First-principles data

According to PBE+U, Rb3VSi2O7 (space group Cmcm, no. 63) has a net moment of 0.2 μB per atom.
At the DFT (r2SCAN) level, L12 FeNi3 (space group Pm-3m) shows a net moment of 1.3 μB per atom. Measurements on it find a saturation moment per atom of 1.22 μB (single crystal, 300 K, atomically ordered, volume magnetization).
At the DFT (r2SCAN) level, MgMn3O7 (space group R-3, no. 148) shows a net moment of 0.8 μB per atom.
According to DFT-PBE, FeNiN (space group P4/mmm, no. 123) has a net moment of 0.8 μB per atom.
At the PBE+U level, Eu6Ir6P17 (space group I-43m, no. 217) shows a net moment of 1.4 μB per atom.
At the vdW-DF-C09 level, CoPt3Ni2Si3 (space group P3m1, no. 156) shows a net moment of 0.2 μB per atom.
At the DFT (r2SCAN) level, MnFeCo3Ni3 (space group P4mm) shows a net moment of 1.7 μB per atom.
At the hybrid DFT (HSE06) level, ScBi2FeO6 (space group R3, no. 146) (+0.75% (0001) biaxial strain) (remark: not the ground state) shows a net moment of 0.5 μB per atom.